Simulation summary

the (010) Sn3Pd2Ca3 surface (space group C2/m) (d_slab = 11.5 Å) was studied in HSE12s, where its WF equals 4.02 eV.